Calculated properties

Formula; Symmetry; System; Theory; Remark; Result
orthorhombic Ag2CuSn intermetallic; Pmn2_1, no. 31; -3.6% biaxial strain in the (001) plane; PBEsol; -; "lattice parameter a 4.456 angstrom; cell parameter along the b axis 4.806 angstrom; unit-cell edge length c 6.177 angstrom; ρ 9.991 g/cm³; average distance from each atom to its closest neighbor 2.771 angstrom; distance from copper to the closest atom in its first coordination shell 2.767 angstrom"
CsCl-type MgPd; Pm-3m, no. 221; -; PET-MAD-S 1.6 (machine-learned potential); without LO-TO splitting; top zone-centre optical mode 240 cm-1
tetragonal tin tungsten oxide (SnWO5); I4mm, no. 107; -; r²SCAN; doubtful: it includes the strain energy of another functional's geometry; E_form -1.85 eV atom⁻¹
trigonal S1 Se2 V2; P-3m1, no. 164; at 2 GPa; rSCAN; doubtful: the run may have ended in a false, metastable or unconverged electronic or spin state; "electronic DOS in a window of about ±0.2 eV centered on the Fermi energy 0.429 states/eV per atom; spin polarization near the Fermi level 99.90 %; largest atomic spin magnetic moment 1.953 μ_B"